DFT (PBEsol) run on TaGe₂ (P6₂22, no. 180), at 10 gigapascals (remark: without LO-TO splitting) finished: ω_max(Γ) = 273 cm-1
AM05 run on La₃YO (Pm3̄m, no. 221), at 0.5 gigapascals (remark: without LO-TO splitting) finished: ω_max(Γ) = 291 cm-1